Calculated properties

Co on Ga's site in InGaZnO4 (P2/m) (Ga and Zn ordered in rows, charge +1, spin 3/2, about Cs symmetry, nucleus: Zn with 4 O at 1.97 to 2.01 Å, 3.36 Å from the atom with the most spin, mean of 2 alike) was studied in r2SCAN on HSE06 geometries (remark: the ground state is unsure; the isotropic part lacks core polarization), where its isotropic hyperfine coupling constant of ⁶⁷Zn equals 1.19 MHz and its ⁶⁷Zn dipolar hyperfine coupling T (A∥ = a_iso + 2T) equals 0.55 MHz.
A pair made of an In-for-Zn substitution and a Zn vacancy defect in wurtzite zinc monoxide (charge +1, spin 1, about Cs symmetry, nucleus: Zn with 4 O at 1.93 to 2.02 Å, 2.02 Å from the atom with the most spin, mean of 2 alike) was studied in HSE06 (remark: the isotropic part lacks core polarization), where its isotropic hyperfine coupling constant of ⁶⁷Zn equals -8.90 MHz and its ⁶⁷Zn dipolar hyperfine coupling T (A∥ = a_iso + 2T) equals 1.08 MHz.
A pair made of substitutional Ge and substitutional Zn in diamond cubic elemental silicon (No. 227) (charge -1, spin 1/2, about Cs symmetry, nucleus: Zn with 3 Si at 2.35 Å and 1 Ge at 2.55 Å, part of the defect, 2.55 Å from the atom with the most spin) was studied in DD-PBE0 on HSE06 geometries (remark: sensitive to the k-mesh; the isotropic part lacks core polarization), where its isotropic hyperfine coupling constant of ⁶⁷Zn equals -5.25 MHz and its ⁶⁷Zn dipolar hyperfine coupling T (A∥ = a_iso + 2T) equals 8.80 MHz.